Calculated properties

[GGA-PBE] monoclinic ordered Hf0.75Zr0.25N [Cm], neutral Hf_Zr center, calculated in a cell of 40 atoms: avg. 1NN radial relaxation around the defect (+ outward, − inward) = -0.018 Å, max. displacement of host atoms = 0.019 Å
[MACE-MPA-0 (machine-learned potential)] Ag2TaSbO6 [R-3]: Debye temperature from elastic constants = 426.2 K
[PBE+D3(BJ)] monoclinic ordered In0.5Ga0.5AlO3 [Cm]: theoretical electronic band gap = 2.48 eV
[optB88-vdW] Y3Sc5N8 [Pmm2], neutral Sc-on-Y antisite (site 1 of 2), 32-atom cell, from the pure elements (remark: doubtful: it includes the strain energy of another functional's geometry): formation energy = -0.73 eV
[r2SCAN+D3(BJ)-ATM] trigonal Al5GaAs6(10-10) surface [P31m], 18.2 Å thick layer: IP = 5.50 eV
[HSE06@PBE] Li2GeWO6 [R-3], (11-20) surface, 10.1 Å film: theoretical electronic band gap = 3.94 eV
[GGA-PBE] PtCuAl3 [P3m1], neutral Al vacancy (next to 6 Al, 3 Cu and 2 Pt), under +2% of biaxial strain in the (0001) plane, 45-atom cell: avg. 1NN radial relaxation around the defect (+ outward, − inward) = -0.032 Å, max. displacement of host atoms = 0.156 Å
[GGA-PBE] monoclinic Fe3Ni2(110) surface [C2/m], 11.2 Å thick layer (remark: doubtful: it includes the strain energy of another functional's geometry): surface formation energy = 2.80 J/m^2
[r²SCAN] HfZrTi2O8 [P2], Ta substituting for Ti (site 2 of 2), 1 in 4: theoretical max. energy gap near EF = 3.182 eV, theoretical energy separation between the highest filled and lowest empty states = 0.000 eV
[GGA-PBEsol] rhombohedral ScGa3O6 [R3]: hole eff. mass (directional harmonic avg.) = 1.874 mₑ, maximum phonon frequency at Γ (simulation cell) = 658.2 cm^-1, E_mix (ref. Sc2O3 and Ga2O3, both R-3c) = 24.19 meV per atom
[GGA-PBE] PdNi5, (100) film, about 8 Å thick ({110} on the underlying cubic axes), with Pt for the outermost Ni: net magnetic moment μ = 0.49 Bohr magnetons per atom
[r2SCAN+rVV10] monoclinic ordered In0.75Ga0.25P(010) surface [Cm], 6.1 Å thick layer (remark: doubtful: it includes the strain energy of another functional's geometry): surface formation energy = 0.90 J/m^2
[LDA] tetragonal RuCuAl4 [P4/mmm]: N(E) within ~0.4 eV of EF = 0.384 states/eV per atom
[GGA-PBE] Ti2Ga [P63/mmc], In substituting for Ga, 1 in 12: N(E) within ~0.4 eV of EF = 1.090 states/eV per atom
[PET-MAD-S 1.6 (machine-learned potential)] orthorhombic Sc6Y3GaN10 [Amm2]: atomic volume = 12.3 Å^3/atom
[GGA-PBE] monoclinic Mg6Zn6S5ClSe6 [Cm], dopants on mutually distant sites (remark: doubtful): pair binding energy (negative = bound) = 0.103 eV